DFT results

Crystal & System & Functional & Remark & 0 K thermochemical threshold energy [eV] \\
\hline
gas-phase dissociative electron attachment e⁻ + tfac → CH3C(O)CHCCF3 + O⁻ & parent molecule: the neutral radical of the trifluoroacetylacetonato ligand & PBE0-D3(BJ)//ωB97X-D3(BJ) & not checked against measurements & 4.07 \\
gas-phase dissociative ionization e⁻ + In(acac)3 → In(acac)2 + acac⁺ (rearranged) + 2 e⁻ & acac: acetylacetonato & ωB97M-V//ωB97X-D3(BJ) & not checked against measurements & 12.15 \\
process e⁻ + LaCl3(AsH3) → LaCl3⁻ + AsH3 (DEA, gas phase) & - & r2SCAN-D4//ωB97X-D3(BJ) & not checked against measurements & -0.95 \\
gas-phase ion-pair formation e⁻ + Fe(OH)(Me-amd) → Fe(OH)⁺ + Me-amd⁻ + e⁻ & Me-amd: N,N'-dimethylacetamidinato & ωB97M-V//ωB97X-D3(BJ) & not checked against measurements & 9.93 \\
gas-phase dissociative ionization e⁻ + GeMe(NH2)3 → GeMe(NH2)2 + NH2⁺ + 2 e⁻ & - & CCSD(T)//ωB97X-D3(BJ) & not checked against measurements & 14.96 \\
gas-phase ion-pair formation e⁻ + Hf(EtCp)(NMe2)2 → Hf(NMe2)2⁺ + EtCp⁻ + e⁻ & - & ωB97M-V//ωB97X-D3(BJ) & not checked against measurements & 8.39 \\
gas-phase negative ion formation via e⁻ + MnH(CO)2 → Mn(CO)2 + H⁻ & - & r2SCAN-D4//ωB97X-D3(BJ) & not checked against measurements; a ground state's spin is unsure & 1.27 \\
electron-impact ion-pair formation from gas-phase BH(PH3) giving B(PH3)⁺ and H⁻ & - & B2GP-PLYP-D3(BJ)//ωB97X-D3(BJ) & not checked against measurements & 10.20 \\
the gas-phase dissociative ionization e⁻ + SnFBr2 → SnBr2 + F⁺ + 2 e⁻ & - & ωB97M-V//ωB97X-D3(BJ) & not checked against measurements & 20.43 \\
gas-phase negative ion formation via e⁻ + ZrCl2(OH) → ZrCl(OH) + Cl⁻ & - & PBE0-D3(BJ)//ωB97X-D3(BJ) & not checked against measurements; a ground state's spin is unsure & 1.78 \\
gas-phase dissociative ionization e⁻ + InMe(OEt) → InMe⁺ + OEt + 2 e⁻ & - & B2GP-PLYP-D3(BJ)//ωB97X-D3(BJ) & not checked against measurements; a structure keeps a stray imaginary mode & 9.16 \\
SiH3⁻ + B DEA channel of gaseous B(SiH3) & - & B2GP-PLYP-D3(BJ)//ωB97X-D3(BJ) & not checked against measurements; a structure keeps a stray imaginary mode & 1.18 \\
gas-phase dissociative electron attachment e⁻ + InMe2(NHtBu) → InMe2 + NHtBu⁻ & - & PBE0-D3(BJ)//ωB97X-D3(BJ) & not checked against measurements & 2.25 \\
the gas-phase dissociative electron attachment e⁻ + TaHCl → TaH + Cl⁻ & - & CCSD(T)//ωB97X-D3(BJ) & not checked against measurements; includes a large, rough spin-orbit shift; a ground state's spin is unsure & 1.19 \\
gas-phase dissociative electron attachment e⁻ + (SiMe2OMe)2O → CH3OSi(CH3)OSi(CH3)2OCH3 + CH3⁻ & parent molecule: 1,3-dimethoxytetramethyldisiloxane & r2SCAN-D4//ωB97X-D3(BJ) & not checked against measurements & 3.86 \\
electron ionization of gaseous GeCl3(OH) with neutral loss of GeCl3 to leave OH⁺ and 2 free electrons & - & CCSD(T)//ωB97X-D3(BJ) & not checked against measurements & 17.20 \\
gas-phase ion-pair formation e⁻ + ZrCp(NMe2)2 → ZrCp(NMe2)⁺ (rearranged) + NMe2⁻ + e⁻ & - & r2SCAN-D4//ωB97X-D3(BJ) & not checked against measurements & 8.42 \\
gas-phase dissociative ionization e⁻ + ZrMeF2 → ZrMeF + F⁺ + 2 e⁻ & - & r2SCAN-D4//ωB97X-D3(BJ) & not checked against measurements; a ground state's spin is unsure & 24.44 \\
gas-phase dissociative electron attachment e⁻ + S(OH)(OiPr) → S(OiPr)⁻ + OH & - & PBE0-D3(BJ)//ωB97X-D3(BJ) & not checked against measurements & 1.48 \\
electron-impact ion-pair formation from gas-phase AlHI giving AlI⁺ and H⁻ & - & CCSD(T)//ωB97X-D3(BJ) & not checked against measurements & 9.56 \\
the gas-phase ion-pair formation e⁻ + LaCl2(NHMe) → LaCl2⁻ + NHMe⁺ (rearranged) + e⁻ & - & CCSD(T)//ωB97X-D3(BJ) & not checked against measurements & 8.48 \\
GeCl2⁻ + CO⁺ ion-pair channel of gas-phase GeCl2(CO) under electron impact & - & ωB97M-V//ωB97X-D3(BJ) & not checked against measurements & 12.91 \\
gas-phase dissociative ionization e⁻ + SiF3(NMe2) → SiF2(NMe2)⁺ + F + 2 e⁻ & - & CCSD(T)//ωB97X-D3(BJ) & not checked against measurements & 14.09 \\
the gas-phase dissociative electron attachment e⁻ + Ge(NMe2)3 → Ge(NMe2)2 + NMe2⁻ & - & r2SCAN-D4//ωB97X-D3(BJ) & not checked against measurements & 0.64 \\